DFT results

non-polar orthorhombic HfO2 (space group Pbcn) doped with 18.8 cat.% In and charge-balanced by oxygen vacancies on 4.69% of oxygen sites, stress-free, one quasi-random Hf26In6O61 cell by DFT-r2SCAN (remark: not checked against measurements) => calculated band gap (counting any defect levels) 3.40 eV
Pca2₁ ZrO2 with 3.12% Sr on cation sites, compensated by vacancies on 1.56% of O sites, (001) film at +3% biaxial strain, one quasi-random Zr31SrO63 cell, uniform polarization reversal with oxygen crossing the cation planes, through Pbcm by HSE06 on r2SCAN+rVV10 geometries => calculated band gap (at the transition state) 4.33 eV